Crystal	Symmetry	Functional	Result
SrCaMgGeSiO$_{7}$	No. 4	G0W0@r²SCAN	calculated band gap by G0W0 7.17 eV
ZnBeO$_{2}$	No. 92	G0W0@r²SCAN (with r²SCAN's spin-orbit coupling added)	calculated excess of the least direct gap over the band gap by G0W0 with spin-orbit coupling 0.00 eV